With PBE+D3, we obtain for In2BP3 (I-4m2) a Debye characteristic temperature from elastic data of 357.9 K.